DFT results

Q: What does transition-state theory on rev-vdW-DF2//r²SCAN+rVV10 give for the reaction AlHMe2 → C2H6Al* + H* (by C-H scission, with the H going to the surface's N; AlHMe2 = hydridodimethylaluminium) on bare TiN(100) (1.16 nm² cell, gas at 10 Pa) (remark: this method missed its lab check on sticking probabilities; the product can fall back, so it assumes a further step that takes 1 s; with estimated vibrations)?
A: The log10 of the net rate per site in s⁻¹, ignoring competing reactions (150 °C) is -16.6, the log10 of the net rate per site in s⁻¹, ignoring competing reactions (250 °C) is -13.6, the log10 of the net rate per site in s⁻¹, ignoring competing reactions (350 °C) is -11.5 and the log10 of the net rate per site in s⁻¹, ignoring competing reactions (450 °C) is -10.3.

Q: What does transition-state theory on optB88-vdW//r²SCAN+rVV10 give for the reaction CH3O3S* + H* → MeSO3H at a full inhibitor layer of methanesulfonic acid (bound by MeSO3H + OH* → CH3SO3* + H2O; 3.4 per nm²) on a-SiO₂ slab with 4.1 surface OH per nm² (lateral cell area: 1.45 nm²) (remark: r2SCAN+rVV10 missed its lab check on layers' densities and losses; one patch of a glass that a learned potential made; the adsorbed product is no minimum; the loss may only thin the layer; the products lie above the transition state; the slab has a lower form)?
A: The log10 of the net rate per site in s⁻¹, ignoring competing reactions (150 °C) is -4.9, the log10 of the net rate per site in s⁻¹, ignoring competing reactions (250 °C) is -0.5, the log10 of the net rate per site in s⁻¹, ignoring competing reactions (350 °C) is 2.5 and the log10 of the net rate per site in s⁻¹, ignoring competing reactions (450 °C) is 4.6.

Task: estimate the transition-state theory on HSE06-D3(BJ)//r²SCAN+rVV10 result for the reaction OH* + EtOH → OEt* + H2O (EtOH = ethanol) on (0001) surface of β-Si₃N₄ with 6.0 OH and 6.0 NH groups per square nanometre (supercell area 1.50 nm², p_gas = 10 Pa) (remark: r2SCAN+rVV10 missed its lab check on sticking probabilities; the slab has a lower form).
Answer: log10 of the net rate per site in s⁻¹, ignoring competing reactions (150 °C) -18.0, log10 of the net rate per site in s⁻¹, ignoring competing reactions (250 °C) -14.7, log10 of the net rate per site in s⁻¹, ignoring competing reactions (350 °C) -12.4 and log10 of the net rate per site in s⁻¹, ignoring competing reactions (450 °C) -10.7

Task: estimate the transition-state theory on optB88-vdW//r²SCAN+rVV10 result for the reaction O-H* + Ru(EtCp)(dmpd) → O-Ru(dmpd)* + EtCpH (Ru(EtCp)(dmpd) = (2,4-dimethylpentadienyl)(ethylcyclopentadienyl)ruthenium) on a-Al₂O₃ slab with 7.2 surface OH per nm² (supercell area 1.11 nm², p_gas = 10 Pa) (remark: r2SCAN+rVV10 missed its lab check on sticking probabilities; crowded by its periodic images; one patch of a glass that a learned potential made; the slab has a lower form; with estimated vibrations).
Answer: log10 of the net rate per site in s⁻¹, ignoring competing reactions (150 °C) -15.6, log10 of the net rate per site in s⁻¹, ignoring competing reactions (250 °C) -11.4, log10 of the net rate per site in s⁻¹, ignoring competing reactions (350 °C) -9.6 and log10 of the net rate per site in s⁻¹, ignoring competing reactions (450 °C) -8.2